First-principles data

When the sodium nickel fluoride NaNiF4 (space group P21/c) is calculated with r2SCAN+U, the dNN(Ni–F) is 1.78 Å and the dNN(Na–F) is 2.21 Å. We ran r2SCAN+U on the strontium cobalt platinum oxide Sr2CoPtO6 (space group P-1) and found that its dNN(Co–O) is 1.90 Å, its dNN(Pt–O) is 1.98 Å and its dNN(Sr–O) is 2.49 Å. When the calcium palladium silicide CaPd6Si4 (space group P-6m2) is calculated with r²SCAN, the dNN(Pd–Si) is 2.42 Å and the dNN(Ca–Si) is 3.06 Å. When Ti2CuGa3 intermetallic (space group Cm) is calculated with r²SCAN, the dNN(Cu–Ga) is 2.36 Å, the smallest gallium–gallium separation d_min is 2.46 Å and the dNN(Ti–Ga) is 2.75 Å. When TiTeSe4 (space group Imma) is calculated with r2SCAN+rVV10, the dNN(Ti–Se) is 2.58 Å and the dNN(Te–Se) is 2.75 Å. We ran r²SCAN on BaPt4Ge12 (space group Im-3) and found that its smallest germanium–germanium separation d_min is 2.50 Å, its dNN(Pt–Ge) is 2.52 Å and its dNN(Ba–Ge) is 3.38 Å. When the rubidium copper thorium chloride RbCu2ThCl8 (space group P-1) is calculated with r2SCAN+U+rVV10, the dNN(Cu–Cl) is 2.24 Å, the dNN(Th–Cl) is 2.63 Å and the dNN(Rb–Cl) is 3.36 Å. When the titanium iron germanide TiFeGe (space group Pnma) is calculated with r²SCAN, the dNN(Fe–Ge) is 2.43 Å and the dNN(Ti–Ge) is 2.60 Å. We ran r²SCAN on the iron cobalt silicide Fe14CoSi (space group Cmmm) and found that its dNN(Fe–Co) is 2.45 Å, its smallest iron–iron separation d_min is 2.45 Å and its dNN(Fe–Si) is 2.47 Å. When YAgAs2 (space group Pnma) is calculated with r²SCAN, the smallest arsenic–arsenic separation d_min is 2.57 Å, the dNN(Ag–As) is 2.78 Å and the dNN(Y–As) is 2.95 Å. We ran r2SCAN+rVV10 on Fr2SnBi2 intermetallic (space group Ibam) and found that its dNN(Sn–Bi) is 2.93 Å and its dNN(Fr–Sn) is 4.02 Å. When K2TlVO4 (space group Pmmn) is calculated with r²SCAN, the dNN(V–O) is 1.70 Å, the dNN(Tl–O) is 2.41 Å and the dNN(K–O) is 2.70 Å. When TiPd8Sn2 intermetallic (space group C2/m) is calculated with r²SCAN, the dNN(Pd–Sn) is 2.64 Å, the dNN(Ti–Pd) is 2.67 Å and the smallest palladium–palladium separation d_min is 2.73 Å. When the cesium titanium chloride Cs3TiCl6 (space group C2/c) is calculated with r2SCAN+U+rVV10, the dNN(Ti–Cl) is 2.40 Å and the dNN(Cs–Cl) is 3.33 Å. When RaP3 (space group P21/c) is calculated with r2SCAN+rVV10, the smallest phosphorus–phosphorus separation d_min is 2.18 Å and the dNN(Ra–P) is 3.35 Å. We ran r2SCAN+rVV10 on the rubidium magnesium uranium telluride Rb2MgU2Te6 (space group C2/m) and found that its dNN(Mg–Te) is 3.02 Å, its dNN(U–Te) is 3.05 Å and its dNN(Rb–Te) is 3.63 Å. We ran r²SCAN on Rh4PdBe5 intermetallic (space group P4/mmm) and found that its dNN(Rh–Be) is 2.34 Å and its dNN(Pd–Be) is 2.48 Å. When the rubidium zinc plutonium fluoride Rb2Zn3PuF12 (space group R-3m) is calculated with r²SCAN, the dNN(Zn–F) is 1.99 Å, the dNN(Pu–F) is 2.27 Å and the dNN(Rb–F) is 2.73 Å. We ran r²SCAN on ScNi3 intermetallic (space group Pm-3m) and found that its dNN(Sc–Ni) is 2.60 Å. When Rb2CdSbH (space group P21/m) is calculated with r2SCAN+rVV10, the dNN(Cd–H) is 1.87 Å, the dNN(Cd–Sb) is 2.78 Å and the dNN(Rb–H) is 2.91 Å. We ran r2SCAN+U on AcCoF6 (space group C2/m) and found that its dNN(Co–F) is 1.85 Å and its dNN(Ac–F) is 2.62 Å. We ran r2SCAN+rVV10 on the rubidium calcium cerium sulfide Rb3CaCe2S6 (space group C2/m) and found that its dNN(Ce–S) is 2.80 Å, its dNN(Ca–S) is 2.87 Å and its dNN(Rb–S) is 3.29 Å. We ran r²SCAN on Sc4Co intermetallic (space group I41/amd) and found that its dNN(Sc–Co) is 2.38 Å. We ran r2SCAN+rVV10 on the cesium thallium tin sulfide CsTlSnS3 (space group P-1) and found that its dNN(Sn–S) is 2.34 Å, its dNN(Tl–S) is 3.00 Å and its dNN(Cs–S) is 3.47 Å. We ran r²SCAN on Ho6Cu16Al7 intermetallic (space group Fm-3m) and found that its dNN(Cu–Al) is 2.50 Å and its dNN(Ho–Cu) is 2.91 Å. We ran r²SCAN on Sc3PdAl3Si2 (space group P-62m) and found that its dNN(Al–Si) is 2.55 Å, its dNN(Pd–Al) is 2.59 Å and its dNN(Sc–Pd) is 2.78 Å. When the yttrium copper sulfide Y2CuS4 (space group P21/m) is calculated with r²SCAN, the dNN(Cu–S) is 2.24 Å and the dNN(Y–S) is 2.70 Å. We ran r²SCAN on the titanium palladium nitride Ti2PdN (space group Cmcm) and found that its dNN(Ti–N) is 2.05 Å and its smallest palladium–palladium separation d_min is 2.66 Å. When AgAl3 intermetallic (space group P2/c) is calculated with r²SCAN, the dNN(Ag–Al) is 2.81 Å and the smallest aluminum–aluminum separation d_min is 2.82 Å. When Y2ScIn (space group Imm2) is calculated with r²SCAN, the dNN(Sc–In) is 3.02 Å and the dNN(Y–In) is 3.24 Å. When Ti3Ru4In intermetallic (space group R-3m) is calculated with r²SCAN, the dNN(Ti–Ru) is 2.55 Å and the dNN(Ru–In) is 2.73 Å. We ran r2SCAN+rVV10 on RbCsBrCl (space group F-43m) and found that its dNN(Cs–Br) is 3.55 Å, its dNN(Cs–Cl) is 3.55 Å and its dNN(Rb–Br) is 3.55 Å.